DFT results

Within transition-state theory on rev-vdW-DF2//r2SCAN+rVV10 (no better than guessing on published processes), the initial uptake of WCl5 after the inhibitor bis(dimethylamino)dimethylsilane (100 Pa; a full layer wherever it stays) on adsorbate-free W(110) against non-crystalline Si3N4 with 4.3 NH2 and 4.3 NH per square nanometre (precursor at 10 Pa) (remark: this method missed its lab check on sticking probabilities; first steps on ideal surfaces, not a film's selectivity; one patch of a glass that a learned potential made; the slab has a lower form; this approach missed its lab check on selectivity; uptake on W(110) is rough) is found to have a log10 of the relative uptake rate on W(110) versus Si3N4 at 250 °C of 0.0, a log10 of the relative uptake rate on W(110) versus Si3N4 at 400 °C of 0.0 and a log10 of the relative uptake rate on W(110) versus Si3N4 at 550 °C of 0.0.